First-principles data

crystal & symmetry & functional & remark & result \\
\hline
orthorhombic Ba$_2$O$_5$ScY & Cmc2$_1$, #36 & r²SCAN & signs depend on the cell's orientation & second-harmonic coefficient (d31) -2.85 pm/V; second-harmonic coefficient (d33) 1.18 pm/V; second-harmonic coefficient (d32) -0.58 pm/V \\
orthorhombic CaO$_6$SrTi$_2$ & Pmc2$_1$, #26 & r²SCAN & signs depend on the cell's orientation & second-harmonic coefficient (d33) -14.9 pm/V; second-harmonic coefficient (d31) -6.06 pm/V; second-harmonic coefficient (d32) -5.78 pm/V \\